Computed values

At the DFT (r2SCAN) level, Hf2CuZn3 (Pmm2) shows an ε″ (interband, 0.5 eV) of 40, an ε″ (interband, 0.75 eV) of 19, an ε″ (interband, 1 eV) of 17, an ε″ (interband, 1.25 eV) of 21, an ε″ (interband, 1.5 eV) of 21 and an ε″ (interband, 2 eV) of 16.
At the DFT (r2SCAN) level, PdAu2Zn (I4/mmm) shows an ε″ (interband, 3 eV) of 8.8 and an ε″ (interband, 5 eV) of 5.3.
According to DFT (r2SCAN), MoVP (Pnma) has an ε″ (interband, 0.5 eV) of 106, an ε″ (interband, 0.75 eV) of 68, an ε″ (interband, 1 eV) of 59, an ε″ (interband, 1.25 eV) of 45, an ε″ (interband, 1.5 eV) of 35 and an ε″ (interband, 2 eV) of 30.
According to DFT (r2SCAN), Al2AuIr2CoTi2 (P-4m2) has an ε″ (interband, 0.5 eV) of 32, an ε″ (interband, 0.75 eV) of 22, an ε″ (interband, 1 eV) of 15, an ε″ (interband, 1.25 eV) of 21, an ε″ (interband, 1.5 eV) of 22 and an ε″ (interband, 2 eV) of 16.
According to DFT (r2SCAN), La3CoC4 (C2/m) has an ε″ (interband, 3 eV) of 7.1 and an ε″ (interband, 5 eV) of 5.4.
According to DFT (r2SCAN), RhNb8Si2Sb4 (I-42m) has an ε″ (interband, 0.5 eV) of 56, an ε″ (interband, 0.75 eV) of 37, an ε″ (interband, 1 eV) of 37, an ε″ (interband, 1.25 eV) of 31, an ε″ (interband, 1.5 eV) of 31 and an ε″ (interband, 2 eV) of 24.
At the DFT (r2SCAN) level, Al11RuMg (C2/m) shows an ε″ (interband, 3 eV) of 18 and an ε″ (interband, 5 eV) of 4.7.
At the DFT (r2SCAN) level, In3RhMg4 (P4/mmm) shows an ε″ (interband, 3 eV) of 9.6 and an ε″ (interband, 5 eV) of 2.7.
At the DFT (r2SCAN) level, LuTaB4 (Immm) shows an ε″ (interband, 0.5 eV) of 27, an ε″ (interband, 0.75 eV) of 32, an ε″ (interband, 1 eV) of 35, an ε″ (interband, 1.25 eV) of 35, an ε″ (interband, 1.5 eV) of 27 and an ε″ (interband, 2 eV) of 20.
At the DFT (r2SCAN) level, Ac2MgGa7 (P-4m2) shows an ε″ (interband, 0.5 eV) of 81, an ε″ (interband, 0.75 eV) of 52, an ε″ (interband, 1 eV) of 37, an ε″ (interband, 1.25 eV) of 35, an ε″ (interband, 1.5 eV) of 33 and an ε″ (interband, 2 eV) of 28.
At the DFT (r2SCAN) level, Ba2RhC2 (P-3m1) shows an ε″ (interband, 3 eV) of 9.4 and an ε″ (interband, 5 eV) of 4.0.
At the DFT (r2SCAN) level, Al2Ga2Ag (R-3m) shows an ε″ (interband, 3 eV) of 7.2 and an ε″ (interband, 5 eV) of 1.4.
According to DFT (r2SCAN), GaIn8Ag3 (Pm-3m) has an ε″ (interband, 3 eV) of 5.9 and an ε″ (interband, 5 eV) of 2.2.
At the DFT (r2SCAN) level, InCuNiTi (F-43m) shows an ε″ (interband, 3 eV) of 18 and an ε″ (interband, 5 eV) of 10.
According to DFT (r2SCAN), ordered ScGa0.5Al1.5 (Fmmm) has an ε″ (interband, 3 eV) of 19 and an ε″ (interband, 5 eV) of 9.4.
At the DFT (r2SCAN) level, Sn2RhBaGe (I4mm) shows an ε″ (interband, 0.5 eV) of 44, an ε″ (interband, 0.75 eV) of 50, an ε″ (interband, 1 eV) of 39, an ε″ (interband, 1.25 eV) of 36, an ε″ (interband, 1.5 eV) of 21 and an ε″ (interband, 2 eV) of 15.
According to DFT (r2SCAN), SnPtLaH2 (P63/mmc) has an ε″ (interband, 0.5 eV) of 25, an ε″ (interband, 0.75 eV) of 23, an ε″ (interband, 1 eV) of 24, an ε″ (interband, 1.25 eV) of 18, an ε″ (interband, 1.5 eV) of 7.1 and an ε″ (interband, 2 eV) of 9.1.
According to DFT (r2SCAN), BaPdSnSi2 (I4mm) has an ε″ (interband, 0.5 eV) of 45, an ε″ (interband, 0.75 eV) of 27, an ε″ (interband, 1 eV) of 30, an ε″ (interband, 1.25 eV) of 15, an ε″ (interband, 1.5 eV) of 12 and an ε″ (interband, 2 eV) of 17.
At the DFT (r2SCAN) level, Al20V2Er (Fd-3m) shows an ε″ (interband, 0.5 eV) of 149, an ε″ (interband, 0.75 eV) of 124, an ε″ (interband, 1 eV) of 96, an ε″ (interband, 1.25 eV) of 62, an ε″ (interband, 1.5 eV) of 45 and an ε″ (interband, 2 eV) of 29.
At the DFT (r2SCAN) level, Rh2NdSi2 (I4/mmm) shows an ε″ (interband, 0.5 eV) of 45, an ε″ (interband, 0.75 eV) of 41, an ε″ (interband, 1 eV) of 32, an ε″ (interband, 1.25 eV) of 24, an ε″ (interband, 1.5 eV) of 21 and an ε″ (interband, 2 eV) of 15.
At the DFT (r2SCAN) level, AlTa5 (Cmmm) shows an ε″ (interband, 3 eV) of 13 and an ε″ (interband, 5 eV) of 14.
According to DFT (r2SCAN), Al2Pd4Ca3 (C2/m) has an ε″ (interband, 3 eV) of 5.9 and an ε″ (interband, 5 eV) of 4.2.
According to DFT (r2SCAN), Zr2S3 (C2/m) has an ε″ (interband, 3 eV) of 4.5 and an ε″ (interband, 5 eV) of 8.7.
According to DFT (r2SCAN), Co3SmB2 (P6/mmm) has an ε″ (interband, 0.5 eV) of 46, an ε″ (interband, 0.75 eV) of 36, an ε″ (interband, 1 eV) of 34, an ε″ (interband, 1.25 eV) of 33, an ε″ (interband, 1.5 eV) of 28 and an ε″ (interband, 2 eV) of 22.
According to DFT (r2SCAN), Mg4In3Ga3 (I-43d) has an ε″ (interband, 3 eV) of 8.9 and an ε″ (interband, 5 eV) of 1.9.
At the DFT (r2SCAN) level, ordered Hf0.5Ti0.5Nb (F-43m) shows an ε″ (interband, 0.5 eV) of 94, an ε″ (interband, 0.75 eV) of 43, an ε″ (interband, 1 eV) of 35, an ε″ (interband, 1.25 eV) of 31, an ε″ (interband, 1.5 eV) of 18 and an ε″ (interband, 2 eV) of 12.
At the DFT (r2SCAN) level, double perovskite OsMgSr2O6 shows an ε″ (interband, 0.5 eV) of 2.2, an ε″ (interband, 0.75 eV) of 0.42, an ε″ (interband, 1 eV) of 0.07, an ε″ (interband, 1.25 eV) of 0.00, an ε″ (interband, 1.5 eV) of 0.00 and an ε″ (interband, 2 eV) of 0.09.
According to DFT (r2SCAN), IrLuRa2O6 (Fm-3m) has an ε″ (interband, 3 eV) of 1.3 and an ε″ (interband, 5 eV) of 1.3.
At the DFT (r2SCAN) level, AuRuNb2 (I4/mmm) shows an ε″ (interband, 0.5 eV) of 51, an ε″ (interband, 0.75 eV) of 33, an ε″ (interband, 1 eV) of 27, an ε″ (interband, 1.25 eV) of 31, an ε″ (interband, 1.5 eV) of 37 and an ε″ (interband, 2 eV) of 34.
At the DFT (r2SCAN) level, Al5Ga4Ag (C2/m) shows an ε″ (interband, 3 eV) of 7.5 and an ε″ (interband, 5 eV) of 1.4.
At the DFT (r2SCAN) level, Pd2BaSi (Pnma) shows an ε″ (interband, 0.5 eV) of 41, an ε″ (interband, 0.75 eV) of 22, an ε″ (interband, 1 eV) of 20, an ε″ (interband, 1.25 eV) of 21, an ε″ (interband, 1.5 eV) of 23 and an ε″ (interband, 2 eV) of 15.
At the DFT (r2SCAN) level, Rh5TiHf2 (Pbam) shows an ε″ (interband, 0.5 eV) of 52, an ε″ (interband, 0.75 eV) of 60, an ε″ (interband, 1 eV) of 39, an ε″ (interband, 1.25 eV) of 32, an ε″ (interband, 1.5 eV) of 27 and an ε″ (interband, 2 eV) of 23.